DFT results

PBEsol run on α-cristobalite SiO2(101) with a single-silanol density of 4.9 nm⁻², band of the O-H stretch of weakly hydrogen-bonded OH bonded to Si (the lower in wavenumber of 2 such; 2 modes per cell) at the reacting site before the step O-H* + SiMe3Cl → O-SiMe2Cl* + CH4, cell area 1.6 nm² finished: average bond length for the stretching mode = 0.985 Å